DFT results

We ran DFT-HSE06 on NiGe(101)/Ge(111) interface with W substituted for Ni (1.79 x 10^14 cm^-2) (remark: a coarse k-mesh; an idealized interface; the same calculation in r2SCAN failed its lab check) and found that its dopant-induced shift of the electron Schottky barrier is 0.13 eV.
When bilayer AlGeTe3 is calculated with r2SCAN+rVV10, the normal stiffness Kn is 39.3 GPa/nm, the interlayer shear stiffness is 9.0 GPa/nm and the vertical gap between the layers' outermost atomic centres is 3.643 Å.